Simulation summary

When rhombohedral Cu<sub>9</sub>S<sub>5</sub> [R-3m, rhombohedral] is calculated with r2SCAN+rVV10, the total magnetic moment per atom is 0.00 μ_B/atom.
We ran LDA against the same mixture relaxed again on monoclinic Hf<sub>2</sub>Ta<sub>2</sub>C<sub>3</sub> [C2/m, monoclinic] (compare: mixture) and found that its LDA energy relative to the mixture of competing phases is 10 meV/atom.
When TiCrIr2B2 [P-62m] is calculated with r2SCAN, the rigidity modulus is 158 GPa and the Young's modulus is 396 GPa.
When Mn3Al10 [P63/mmc] is calculated with r2SCAN, the spectral width of the hyperbolic region is 0.00 eV, the chroma C* is 1, the L* value is 81, the a* (+ red, − green) is 0.00, the CIE 1976 colour parameter b* is 1 and the smallest eigenvalue of the plasma frequency tensor is 2.05 eV.
When LiTiGa6 [P4/mmm] is calculated with r2SCAN, the phonon-limited resistivity at room temperature along the most conductive direction (r2SCAN, with any spin-orbit correction) is 15.85 micro-ohm cm.
We ran r2SCAN on the (11-20) face of trigonal CoCu<sub>3</sub>Al<sub>6</sub> [P3m1, trigonal] (without spin polarization) and found that its surface energy γ is 1.46 J m-2.
We ran HSE06 on orthorhombic SbO(AsO<sub>4</sub>) [P2<sub>1</sub>2<sub>1</sub>2<sub>1</sub>, orthorhombic] and found that its ε<sub>s</sub> is 7.1.
When RuB2 [Pmmn] is calculated with r2SCAN, the electrical resistivity of a square nanowire 8 nm wide at room temperature (r2SCAN) is 40.6 micro-ohm cm.